Formula	Symmetry	Method	Remark	Formation energy [eV per atom]
Mg2LaSi2	No. 123	vdW-DF2	-	-0.4
C2H6N4Se2	P21/c	PBEsol+D3(BJ)	doubtful: it includes the strain energy of another functional's geometry	0.0
ordered ZrVS3.5Se0.5	No. 8	r²SCAN	-	-1.3
ZrAuGa	No. 187	OFR2	-	-0.7
AuGaS2	P42/m	PET-OMat-S (machine-learned potential)	-	-0.5
ordered Mg0.125Hg0.875S0.625Se0.375	No. 156	SevenNet-0 (machine-learned potential)	-	-0.3
Sr2MoAgO6	No. 12	SCAN	doubtful: it includes the strain energy of another functional's geometry	-2.3
YTiNbIr2	No. 119	RPA@r²SCAN	-	-0.7
V7Ir	No. 139	SG4	-	-0.3
Nb4Ni3Rh5	Pm	PBEsol	-	-0.3
CrRu3	Pm-3m	RPA@PBEsol	doubtful: it includes the strain energy of another functional's geometry	0.1
ordered Cu2HgSi0.5Ge0.5S4	No. 38	LDA	doubtful: it includes the strain energy of another functional's geometry	-0.5